According to hybrid DFT (HSE06), cubic BaCaRuBO$_6$ in F$\bar{4}$3m (remark: not the ground state) has a largest single-site spin moment (m$_{max}$) of 1.696 μB.

At the DFT (LDA) level, tetragonal UPd2Si2 in I4/mmm (+2.4% biaxial strain in the (001) plane) (remark: doubtful: the result may have an error that comes from the set-up or the analysis) shows a largest single-site spin moment (m$_{max}$) of 1.811 μB. As measured, unstrained UPd2Si2 (ThCr2Si2 type, I4/mmm) has an ordered moment of 1.9 μB (for U, 8 K, elastic neutron scattering).